First-principles data

Crystal	System	Functional	Remark	²⁵Mg Fermi contact term a_iso [MHz]	Anisotropic ²⁵Mg hyperfine coupling constant b (A∥ = a + 2b) [MHz]
4H-silicon carbide	B on the Si site next to Mg on the Si site, 4H polytype, charge 0, spin 3/2, on the quasi-cubic site of Si and the quasi-cubic site of Si, about C1 symmetry, nucleus: Mg with 4 C at 2.12 to 2.16 Å, part of the defect, 2.12 Å from the atom with the most spin	DD-PBE0 on HSE06 geometries	the ground state is unsure; the isotropic part lacks core polarization	5.70	-0.36